a substitutional fluorine impurity (F_O) in an amorphous oxide of In and Ga in the atomic ratio 1:2 (O site with bond lengths of 1.89, 2.10 Å (O–Ga) and 2.21, 2.24 Å (O–In) before defect formation, ε_F at the CBM, μ = ½E(F2) and ½E(O2)) was studied in DFT-HSE06 (remark: a learned potential made the glass; not checked against measurements; one site in one model), where its ΔE_f (charge +1) equals -0.98 eV.
star-C4 adsorbed on Al/Rh-terminated RhAl(110) (star-C4: three bare carbon atoms around a fourth) was studied in r2SCAN+rVV10//rev-vdW-DF2 (remark: the same calculation in rev-vdW-DF2 missed its lab check), where its energy of formation from CH4(g) and H2(g) equals 10.79 eV.
Within DD-PBE0, F_i in a-In-Ga-Zn-O (In:Ga:Zn = 2:2:1) (fluoride site at q = -1, bond lengths F–Zn 2.01 Å, F–In 2.24 and 2.27 Å, Fermi level at the CBM, relative to ½F2) (remark: a learned potential made the glass; not checked against measurements; one site in one model) is found to have a ΔE_f (charge -1) of -4.25 eV.
Cp adsorbed on Al/Ni-terminated NiAl(110) precovered with 6.4 Al(CH3) per nm² (lateral cell area: 0.94 nm²) was studied in optB88-vdW//rev-vdW-DF2 (remark: the same calculation in rev-vdW-DF2 missed its lab check on clean surfaces), where its energy of formation from CH4(g) and H2(g) equals 6.93 eV.
CH3CH2CH adsorbed on Si/Ti-terminated C54-TiSi2(131) (axes a < b < c) was studied in optB88-vdW//rev-vdW-DF2 (remark: the same calculation in rev-vdW-DF2 missed its lab check), where its energy of formation from CH4(g) and H2(g) equals 1.28 eV.
adsorbed CH2CHCHN(CH2)CH2 on Si-terminated NiSi2(111) was studied in RPBE//rev-vdW-DF2 (remark: the same calculation in rev-vdW-DF2 missed its lab check), where its formation energy relative to CH4(g), NH3(g) and H2(g) equals 6.97 eV.
CH3N(C)CHC adsorbed on the Co(0001) surface was studied in optB88-vdW//rev-vdW-DF2 (remark: the same calculation in rev-vdW-DF2 missed its lab check), where its formation energy relative to CH4(g), NH3(g) and H2(g) equals 4.74 eV.
Within optB88-vdW//rev-vdW-DF2, acac adsorbed on Al-terminated θ-CuAl2(001) precovered with 10.9 O per nm² (1.83 nm² cell, acac: acetylacetonate) (remark: the same calculation in rev-vdW-DF2 missed its lab check on clean surfaces; the surface itself rearranges; the layer rearranges into a higher form than its reference, and a lower one may exist; an adsorbed state may be short-lived; the layer has a lower arrangement that the search missed) is found to have a formation energy relative to CH4(g), H2O(g) and H2(g) of 1.75 eV.
Within DFT-r2SCAN, interstitial H in amorphous In-Ga oxide (In:Ga = 2:1) (mean over sites, Fermi level at the conduction band minimum, against ½H2) (remark: a learned potential made the glass; not checked against measurements; some of its traps are shallow in r2SCAN, and may ionise in a larger cell) is found to have a ΔE_f (charge -1) of 1.22 eV.
Within DFT-HSE06, F_i in a-In-Ga-Zn-O (In:Ga:Zn = 3:1:1) (site of a threefold-coordinated fluoride anion at charge -1, F–In distances of 2.23, 2.35 and 2.53 Å, Fermi energy at the conduction band edge, with respect to ½F2) (remark: a learned potential made the glass; not checked against measurements; one site in one model) is found to have a ΔE_f (charge -1) of -2.96 eV.
F on O's site in amorphous In-Ga-Zn oxide (In:Ga:Zn = 4:1:1) (at an O site originally bonded to In at 2.13 Å, In at 2.18 Å, In at 2.26 Å, In at 2.32 Å, Fermi level at the conduction band minimum, against ½F2 and ½O2) was studied in HSE06 (relaxed in HSE06) (remark: a learned potential made the glass; not checked against measurements; one site in one model; may include the glass's own relaxation), where its ΔE_f (charge +1) equals -1.05 eV.
CH3CH(CH3)NC(CH3)NC(CH2)CH3 adsorbed on Cu(111) was studied in r2SCAN+rVV10//rev-vdW-DF2 (remark: the same calculation in rev-vdW-DF2 missed its lab check), where its formation energy relative to CH4(g), NH3(g) and H2(g) equals 7.45 eV.
Cl_i in a-In-Ga-Zn-O (In:Ga:Zn = 1:1:4) (site where it sits as a chloride ion in charge state -1, Cl bonded to two Zn atoms at 2.31 and 2.71 Å, E_F at the CBM, relative to ½Cl2) was studied in DD-PBE0 (remark: a learned potential made the glass; not checked against measurements; one site in one model), where its ΔE_f (charge -1) equals -1.77 eV.
Within optB88-vdW//rev-vdW-DF2, SiH2Cl/MoSi2(10-11) (hexagonal phase, Si termination) (remark: the same calculation in rev-vdW-DF2 missed its lab check; a pose with a barely broken bond is lower; some starts fell apart, so it may be short-lived) is found to have a formation energy relative to SiH4(g), HCl(g) and H2(g) of -1.43 eV.
Ru(PhEt) adsorbed on Ru(10-11) (PhEt: ethylbenzene) was studied in rev-vdW-DF2 (remark: this method missed its lab check), where its formation energy with Ru(s), CH4(g) and H2(g) as reference states equals 5.93 eV.
Within HSE06 (relaxed in HSE06), interstitial O2 in a-InGaZnO with In:Ga:Zn = 1:1:2 (at a void-edge site hosting molecular O2 (S = 1) at q = 0, neither O coordinated to a metal, E_F = E_C, O2 gas reference) (remark: a learned potential made the glass; not checked against measurements, and a related check on crystals missed; without dispersion; one site in one model; includes a lasting rearrangement of the glass) is found to have a ΔE_f (charge -2) of -0.83 eV.